Crystal & Case & Method & Minimum Y–N distance between central atom and ligand [Å] & Largest Y–N separation between centre and ligand [Å] & Smallest nitrogen–yttrium–nitrogen angle [deg] & Largest N–Y–N bond angle [deg] \\
\hline
gaseous Y(NH2)(NMe2)2⁻ & doublet, anion of: amidobis(dimethylamido)yttrium & ωB97X-D3(BJ) & 2.189 & 2.196 & 106 & 111 \\